DFT results

K_Ba in AuLaBaSeS2 [No. 63] was studied in r2SCAN+rVV10 with HSE06 band edges (remark: further charges may be stable), where its transition level above valence band (0/-1) equals 0.13 eV and its transition level below conduction band (0/-1) equals 2.31 eV.